Simulation summary

DFT (PBEsol) gives Ta2Zr3Al [R32] a mass per unit volume of 9.421 g cm⁻³, a mean nearest-neighbour distance of 2.993 Å, an a-axis length of 5.199 Å, a lattice parameter c of 14.97 Å and a mean distance d_avg of the 12 nearest atoms from the Ta site of 3.021 Å.

PET-MAD-S 1.6 (machine-learned potential) predicts that titanium orthosilicate (TiSiO4) [F-43m] has an atomic volume of 20 Å3/atom.

revPBE predicts that Ta2W4CN5 [P3m1] (remark: doubtful: it includes the strain energy of another functional's geometry) has a formation energy from the elements of -0.2 eV/atom.

DFT (PBE) predicts that B2 TaRu [Pm-3m] (remark: without LO-TO splitting) has an ω_max(Γ) of 136 cm-1.

SevenNet-l3i5 (machine-learned potential) predicts that FeCoNi2 [Pmmm] (-3% biaxial strain in the (001) plane) has an E(ε) − E(0) of 24.39 meV atom⁻¹ and a ⟨σ_∥⟩ (tension positive) of -12.20 GPa.

LDA (VWN) gives ScGdO3 [P3m1] a largest local magnetic moment (spin contribution) of 6.872 Bohr magnetons.

DFT (PBE) gives SbGa4PAs4 [Cm] a mass per unit volume of 4.862 g cm⁻³, a mean nearest-neighbour distance of 2.490 Å, an a-axis length of 13.22 Å, a lattice parameter b of 4.066 Å, a lattice parameter c of 10.66 Å and a β angle of the conventional unit cell of 119.3 °.

rigid-ion Morse (force field) predicts that ordered Sn0.5Si0.5O2 [P2_1] (remark: doubtful: it relaxed to a cell whose proportions differ from the given one's by over 8%) has an atomic volume of 15 Å3/atom.